DFT results

formula; case; theory; remark; IR intensity per cell summed over both in-plane directions [km/mol]
α-cristobalite SiO2(101) with 4.9 single silanols per nm²; "band of the bend of OH bonded to Si (mixed with the Si-O stretch of OH bonded to Si; the lower in wavenumber of 2 such; one mode per cell) at the reacting site after the step O-H* + SiMe3(OMe) → O-SiMe2(OMe)* + CH4, 1.6 nm² cell"; PBEsol; "not checked against measurements; the product may have lower forms; rough, from few k-points"; 7.3